Within DFT (r2SCAN), Sn3PbO8 (Immm) (on the lattice of Mo3PbO8) is found to have an average nearest-neighbour interatomic distance of 2.060 Å and a mean distance d_avg of the 6 nearest atoms from the Sn site of 2.072 Å. Within DFT (r2SCAN), Ba8InN4 (R-3m) (on the lattice of Sr8InN4) is found to have an average nearest-neighbour interatomic distance of 2.724 Å and a mean distance d_avg of the 3 nearest atoms from the Ba site of 2.687 Å. Mn3Co5 (Pmm2) (+4.5% biaxial strain in the (001) plane, other dimensions held) was studied in DFT (PBEsol) (remark: doubtful), where its average nearest-neighbour interatomic distance equals 2.456 Å, its minimum distance from Co to its nearest neighbors equals 2.452 Å and its maximum first-shell bond length around cobalt equals 2.528 Å. Ni5SnS2 (I4/mmm) (on the lattice of Ni5GeS2) was studied in r2SCAN+rVV10, where its average nearest-neighbour interatomic distance equals 2.253 Å and its mean distance d_avg of the 12 nearest atoms from the Sn site equals 2.575 Å. HfV2Se6 (C2/m) (on the lattice of HfPt2Se6) was studied in r2SCAN+rVV10, where its average nearest-neighbour interatomic distance equals 2.526 Å and its mean distance d_avg of the 6 nearest atoms from the V site equals 2.549 Å. Within hybrid DFT (HSE06), FeSbTe (P21/c) (+2.25% uniaxial strain along [100], other dimensions held) is found to have an average nearest-neighbour interatomic distance of 2.514 Å, a minimum distance from Fe to its nearest neighbors of 2.471 Å and a maximum first-shell bond length around iron of 2.636 Å. La2Pd4GaAl3 (P-4m2) (-3.6% uniaxial strain along [001], other dimensions held) was studied in DFT (r2SCAN), where its average nearest-neighbour interatomic distance equals 2.631 Å, its minimum distance from Pd to its nearest neighbors equals 2.430 Å and its maximum first-shell bond length around palladium equals 2.535 Å. Within DFT (r2SCAN), BaNiPdP4 (I-4m2) (-1.5% uniaxial strain along [100], other dimensions held) is found to have an average nearest-neighbour interatomic distance of 2.380 Å, a minimum distance from Ba to its nearest neighbors of 3.253 Å and a maximum first-shell bond length around barium of 3.759 Å. Within DFT (PBEsol), TbOF (Cmme) (on the lattice of ErOF) is found to have an average nearest-neighbour interatomic distance of 2.266 Å and a mean distance d_avg of the 9 nearest atoms from the Tb site of 2.365 Å. Within DFT (r2SCAN), Cu2AuGaSe4 (I-42m) (+2% biaxial strain in the (100) plane, other dimensions held) is found to have an average nearest-neighbour interatomic distance of 2.443 Å, a minimum distance from Au to its nearest neighbors of 2.582 Å and a maximum first-shell bond length around gold of 2.582 Å. Within HSE06+D3, CBrF3 (Cmc21) (on the lattice of CClF3) is found to have an average nearest-neighbour interatomic distance of 1.447 Å and an average distance from the Br site to its first coordination shell of 1.911 Å. Cs2NaSbClF5 (I4mm) (on the lattice of Cs2NaFeClF5) was studied in hybrid DFT (HSE06), where its average nearest-neighbour interatomic distance equals 2.404 Å and its mean distance d_avg of the 5 nearest atoms from the Sb site equals 2.188 Å. Within DFT (r2SCAN), Hf5Se4 (I4/m) (on the lattice of Ti5Se4) is found to have an average nearest-neighbour interatomic distance of 2.650 Å and an average distance from the Hf site to its first coordination shell of 2.766 Å. NbV2P (Cmcm) (-3% biaxial strain in the (001) plane, other dimensions held) was studied in DFT (r2SCAN), where its average nearest-neighbour interatomic distance equals 2.369 Å, its minimum distance from V to its nearest neighbors equals 2.325 Å and its maximum first-shell bond length around vanadium equals 2.931 Å. Within DFT (r2SCAN), AlB2 (P6/mmm) (+3.6% shear strain between [11-20] and [1-100]) is found to have an average nearest-neighbour interatomic distance of 1.924 Å, a minimum distance from Al to its nearest neighbors of 2.357 Å and a maximum first-shell bond length around aluminum of 2.400 Å. TaW2SiGe (Pmc21) (on the lattice of TaNb2SiGe) was studied in DFT (r2SCAN), where its average nearest-neighbour interatomic distance equals 2.557 Å and its mean distance d_avg of the 6 nearest atoms from the W site equals 2.663 Å. Within DFT (r2SCAN), V5Ni (P63/mmc) (+1.8% shear strain between [1-100] and [0001]) is found to have an average nearest-neighbour interatomic distance of 2.483 Å, a minimum distance from V to its nearest neighbors of 2.319 Å and a maximum first-shell bond length around vanadium of 3.100 Å. Within DFT (PBEsol), a sheet of SnZnSe2 is found to have an average nearest-neighbour interatomic distance of 2.547 Å, a thickness between the outermost atoms of 4.863 Å, a lattice constant a of 3.969 Å and a mean distance d_avg of the 4 nearest atoms from the Zn site of 2.472 Å. bismuthinite (Bi2S3) (Pnma) (+3% biaxial strain in the (100) plane, other dimensions held) was studied in r2SCAN+D3(BJ), where its average nearest-neighbour interatomic distance equals 2.640 Å, its minimum distance from S to its nearest neighbors equals 2.581 Å and its maximum first-shell bond length around sulfur equals 3.164 Å. Hf4NbCN4 (R3m) (on the lattice of Ti4NbCN4) was studied in DFT (r2SCAN), where its average nearest-neighbour interatomic distance equals 2.140 Å and its mean distance d_avg of the 6 nearest atoms from the Hf site equals 2.149 Å. Ag2PdSn (P21/m) (+1.5% shear strain between [010] and [100]) was studied in DFT (r2SCAN), where its average nearest-neighbour interatomic distance equals 2.809 Å, its minimum distance from Pd to its nearest neighbors equals 2.767 Å and its maximum first-shell bond length around palladium equals 3.061 Å. CrTe2 (C2/m) (spins up-up-down) was studied in DFT (PBEsol), where its average nearest-neighbour interatomic distance equals 2.656 Å. ordered Mg0.5Zn0.5In (R-3m) (on the lattice of AgZnIn2) was studied in DFT (r2SCAN), where its average nearest-neighbour interatomic distance equals 2.860 Å and its mean distance d_avg of the 12 nearest atoms from the Mg site equals 3.149 Å. Within hybrid DFT (HSE06), AgYIn2I6 (R3) (on the lattice of KYIn2I6) is found to have an average nearest-neighbour interatomic distance of 3.018 Å and a mean distance d_avg of the 6 nearest atoms from the Ag site of 3.795 Å. BaAuAg (C2/m) (-2.25% uniaxial strain along [100], other dimensions held) was studied in DFT (r2SCAN), where its average nearest-neighbour interatomic distance equals 2.977 Å, its minimum distance from Au to its nearest neighbors equals 2.781 Å and its maximum first-shell bond length around gold equals 2.840 Å. Within hybrid DFT (HSE06), Al2TiO5 (Pnnm) (on the lattice of Al2SiO5) is found to have an average nearest-neighbour interatomic distance of 1.784 Å and a mean distance d_avg of the 4 nearest atoms from the Ti site of 1.771 Å. LaAg2InO2Se2 (P4mm) (on the lattice of LaAg2BiO2Se2) was studied in DFT (r2SCAN), where its average nearest-neighbour interatomic distance equals 2.519 Å and its mean distance d_avg of the 4 nearest atoms from the In site equals 2.219 Å. Cu2Ge2PBi3 (C2) (on the lattice of Cu2Sn2PBi3) was studied in DFT (r2SCAN), where its average nearest-neighbour interatomic distance equals 2.494 Å and its average distance from the Ge site to its first coordination shell equals 2.401 Å. POBr3 (Pmn21) (on the lattice of POCl3) was studied in HSE06+D3, where its average nearest-neighbour interatomic distance equals 1.876 Å and its average distance from the Br site to its first coordination shell equals 2.154 Å. Within DFT (PBEsol), URuGa5 (P4/mmm) (+2.4% shear strain between [110] and [001]) (remark: not the ground state) is found to have an average nearest-neighbour interatomic distance of 2.620 Å, a minimum distance from U to its nearest neighbors of 2.909 Å and a maximum first-shell bond length around uranium of 3.334 Å. Sc4Sb2PS (P4/mmm) (on the lattice of Sc4Sb2PSe) was studied in DFT (r2SCAN), where its average nearest-neighbour interatomic distance equals 2.826 Å and its mean distance d_avg of the 6 nearest atoms from the S site equals 2.828 Å. α-quartz GeO2 (-3% uniaxial strain along [0001], other dimensions held) was studied in hybrid DFT (HSE06), where its average nearest-neighbour interatomic distance equals 1.733 Å, its minimum distance from O to its nearest neighbors equals 1.733 Å and its maximum first-shell bond length around oxygen equals 1.739 Å.